DFT-r2SCAN predicts that Al on Zr's site next to interstitial H in HfZrO4 [Pc] (polar orthorhombic phase, Hf and Zr in alternate (001) planes, charge -2, C1 symmetry) has a bond length H-Hf (at the defect, 96-site cell, one k-point) of 1.997 Å and a net spin moment of 0 μB.